Computed values

An O atom (bonded to 4 In; 3.88 Å from the defect) at interstitial H (charge +1; as a hydroxyl; nearest metals In at 2.5 Å, In at 2.6 Å, In at 2.7 Å, In at 2.8 Å and In at 2.9 Å) in amorphous In2O3 was studied in r2SCAN meta-GGA (remark: not checked against measurements; a learned potential made the glass; without the cell's charged background, about 0.2 eV higher per unit of positive charge; with the core hole its sign may differ), where its O 1s BE shift (initial state only) vs. mean O BE of the defect-free film equals 0.35 eV and its defect-induced initial-state shift in the O 1s binding energy of the same atom equals 0.09 eV.

Within HSE06 (relaxed in HSE06) + transition-state theory with r2SCAN prefactors, interstitial fluorine in amorphous indium gallium oxide (In:Ga = 1:5) (averaged across sites) (remark: a learned potential made the glass; not checked against measurements; a lower hop is often missed; one hop doesn't show how mobile it is) is found to have a log10 k_hop for F relocating by its lowest-barrier hop, k in s⁻¹, q = -1, 100 °C of 0.6, a log10 k_hop for F relocating by its lowest-barrier hop, k in s⁻¹, q = -1, 250 °C of 4.1 and a log10 k_hop for F relocating by its lowest-barrier hop, k in s⁻¹, q = -1, 400 °C of 6.1.

Within B3LYP-D4/C-PCM, the second transition state in the aqueous cleavage of the Ge-O bond of Ge(OH)-OGeOH (a cluster model of GeO) by acid hydrolysis with H3O⁺ (3 further explicit waters, etchant at 1 mol/L, associative path; at this point: H transfer) is found to have a germanium–oxygen separation along the bond to the leaving group of 1.922 Å and a magnitude of the unstable-mode frequency of 598 1/cm.

Within r2SCAN+rVV10, the Co monomer on Cu(100) with a quarter of the first-layer atoms replaced by Pt (remark: this method missed its lab check on metal adatoms; the added element's arrangement is assumed) is found to have an adsorption energy referenced to the isolated gas-phase atom (negative if bound) of -3.611 eV.

Within B3LYP-D4/C-PCM, the first transition structure for scission of the Sc-N bond of ScF₂(H₂O)-NHSc(OH)₂(H₂O), a molecular model of ScN, by the F⁻ ion in water (3 further explicit waters, etchant at 1 mol/L, a path on which the metal first binds the new group; at this point: Sc-F forms) is found to have a scandium–nitrogen separation along the bond to the leaving group of 2.227 Å, a magnitude of the unstable-mode frequency of 114 1/cm, a scandium–fluorine separation along the forming bond of 2.658 Å and a bond angle between the attacking and departing groups of 77 °.

Within PBE0-D3(BJ)/SMD//B3LYP-D4, the Sn–O bond-breaking reaction of HCl with the Sn(CH₃)(OH)₂-OSn(OH)₂CH₃ cluster (Sn-oxo photoresist model) in water (3 extra explicit H2O, [preassociated etchant] = 1 M, via initial coordination of the entering group to the metal) (remark: this method missed its lab check; the change with temperature is unreliable; the vibrations don't confirm a saddle; the metal has fewer neighbors than in many solids, so may react far more easily than its film; the metal may hold too few waters; ωB97M-V's barriers on metals are below measured ones; forms with a further bridge, which can be much lower, were left out) is found to have a decadic logarithm of the Eyring–Polanyi rate per bond in s⁻¹ at 80 °C with the pre-formed etchant complex at 1 mol dm⁻³ of 10.0.

Within PBEsol ΔSCF on r2SCAN+rVV10 geometries, an O atom (in C4H13N2O3Si; bonded to O and Si) of the adsorbed product of the step O-SiH(NMe2)2* + O3 → O-Si(NMe2)2(OOOH)* (earlier: SiH(NMe2)3 binds at O-H and loses NMe2 as HNMe2) on α-cristobalite SiO2(101) with 4.9 single silanols per nm² (coverage 0.61 per nm²) (remark: not checked against measurements; the product may have lower forms; less sure, as electrons probably drifted into a level that the hole pulls down) is found to have a BE(O 1s) − BE(O 1s, O bonded to O in O₃ gas) of -3.29 eV.

Within rev-vdW-DF2, CHOH(ads) on Ru(0001) at a preadsorbed DMBD coverage of 1.3 nm⁻² (1.59 nm² cell, dmbd: 2,3-dimethylbutadiene) (remark: an adsorbed state may be short-lived) is found to have a Bader charge on the adsorbate (net) of -0.45 e, a work function change upon adsorption, ΔΦ of -0.13 eV and a largest harmonic frequency of the adsorbed species of 3481 1/cm.